Simulation summary

crystal & space group & case & theory & result \\
\hline
orthorhombic AsFeNbNi & Cmcm, no. 63 & - & r2SCAN+rVV10 & mean atomic volume 13.9 Å³ per atom \\
monoclinic F2HO4PZr & C2/m, no. 12 & - & diffusion Monte Carlo on cohesion (with LDA's fixed nodes) & DMC cohesive energy 5.57 eV/atom \\
TcSiO4 & Cmmm & - & DFT (r2SCAN) & bulk modulus K 278 GPa \\
trigonal Au2Mn2O5 & P-3m1, no. 164 & - & r2SCAN+U & mean atomic volume 12.0 Å³ per atom \\
hexagonal CoFe3Sc2 & P63/mmc, no. 194 & - & DFT (r2SCAN) & bulk modulus K 123 GPa \\
tetragonal C8Co2CuTi8 & I4/mmm, no. 139 & - & DFT (r2SCAN) & E_form -0.76 eV/atom \\
monoclinic InLaSe3 & C2/m, no. 12 & - & r2SCAN+rVV10 & E_form -1.43 eV/atom \\
RbNdTa2O6 & Pmma & - & r2SCAN+rVV10 & mean atomic volume 13.0 Å³ per atom \\
orthorhombic Ge2TaV & Pnnm, no. 58 & - & DFT (r2SCAN) & magnetic moment per atom 0.10 μB/atom \\
rhombohedral AlAs3Ga2MgS2Zn(11-20) surface & R3m, no. 160 & - & DFT (r2SCAN) & VBM depth below vacuum 5.26 eV \\
rhombohedral GdO4Pa & R-3m, no. 166 & - & hybrid DFT (HSE06) & calculated E_g 4.99 eV \\
tetragonal Co4Fe4GaPt & P4/mmm, no. 123 & - & DFT (r2SCAN) & largest local moment 3.20 μB; μ_0M 0.00 T; magnitude of the spin polarization at the Fermi level 0.00 %; energy gain of the FM state over the most stable alternative spin configuration -4 meV per magnetic atom \\
orthorhombic AlNiS4Sc & Pnma, no. 62 & - & r2SCAN+rVV10 & calculated E_g 1.59 eV \\
Li5VP3 & Imm2 & (010) surface & DFT (r2SCAN) & surface formation energy 0.49 J/m^2 \\
orthorhombic MoN2Y & Pnma, no. 62 & - & DFT (r2SCAN) & mean atomic volume 12.0 Å³ per atom \\
monoclinic GaN5Si3 & P21, no. 4 & - & DFT (r2SCAN) & E_form -1.05 eV/atom \\
Mn2GeC & P63/mmc & double counting: fixed, bands: r2scan, kelvin: 600 & r2SCAN+DMFT at 600 K with a fixed double counting, paramagnetic & band gap of the paramagnetic state from DMFT 0.0 eV; DMFT persistent local moment 1.31 μB; instantaneous on-site magnetic moment m_inst (DMFT) 2.29 μB \\
PdRuMoO6 & P-1 & - & DFT (r2SCAN) & largest local moment 0.82 μB; μ_0M 0.01 T; magnitude of the spin polarization at the Fermi level 27 % \\
monoclinic AcMo2O12Ra4Th & Cc, no. 9 & - & hybrid DFT (HSE06) & E_form -2.75 eV/atom \\
orthorhombic Au3Os7Ta20(011) surface & Amm2, no. 38 & - & DFT (r2SCAN) & surface formation energy 2.63 J/m^2 \\
InZrSbO6 & P321 & - & r2SCAN+rVV10 & E_form -2.39 eV/atom \\
cubic O12Sr3Tc4 & Im-3m, no. 229 & double counting: following, bands: r2scan, kelvin: 600 & r2SCAN+DMFT at 600 K, paramagnetic & band gap of the paramagnetic state from DMFT 0.0 eV; DMFT persistent local moment 1.00 μB; instantaneous on-site magnetic moment m_inst (DMFT) 1.98 μB \\
monoclinic AlInN4Zn3 & Pc, no. 7 & - & DFT (r2SCAN) & calculated E_g 0.21 eV \\
hexagonal HMn3Rh & P63/mmc, no. 194 & - & DFT (r2SCAN) & largest local moment 3.32 μB; μ_0M 0.00 T; magnitude of the spin polarization at the Fermi level 0.00 %; energy gain of the FM state over the most stable alternative spin configuration -265 meV per magnetic atom \\